DFT results

ScZnIn2 [Cmcm], (001) surface, 12.4 Å film by r2SCAN meta-GGA -> average distance from each atom to its closest neighbor 2.939 Å, separation of the film's two opposite outermost atomic planes 10.29 Å, minimum distance between any two atoms 2.835 Å
Ga3NP2 [No. 119], (100) slab, 5.5 Å film by r2SCAN meta-GGA -> average distance from each atom to its closest neighbor 2.134 Å, separation of the film's two opposite outermost atomic planes 4.298 Å, minimum distance between any two atoms 1.950 Å
MgRh3In2 [No. 164], (10-10) slab, 11.6 Å film by r2SCAN meta-GGA -> average distance from each atom to its closest neighbor 2.684 Å, separation of the film's two opposite outermost atomic planes 10.37 Å, minimum distance between any two atoms 2.601 Å
YP5 (yttrium pentaphosphide) [No. 11], (001) slab, 10.3 Å film by r2SCAN meta-GGA -> average distance from each atom to its closest neighbor 2.286 Å, separation of the film's two opposite outermost atomic planes 8.666 Å, minimum distance between any two atoms 2.133 Å